r2SCAN meta-GGA predicts that Tc5Co (Cmmm) has a largest atomic moment of 1.34 μB, a magnetisation of 0.00 T, a size of the spin polarisation at Fermi level of 0.00 % and a lead of parallel spins over the best other order of -12 meV per magnetic atom.